r²SCAN + spin-orbit coupling gives LiCaAs (Pnma, #62) a r2SCAN band gap with spin-orbit coupling of 1.49 eV.
r²SCAN + spin-orbit coupling predicts that RaTiO3 (Pm-3m, #221) has a r2SCAN band gap with spin-orbit coupling of 1.85 eV.
r²SCAN + spin-orbit coupling predicts that C12H12ClFN2O3 (P-1) has a r2SCAN band gap with spin-orbit coupling of 2.16 eV.
r²SCAN + spin-orbit coupling gives fassinaite (Pb2(CO3)(S2O3)) a r2SCAN band gap with spin-orbit coupling of 2.71 eV.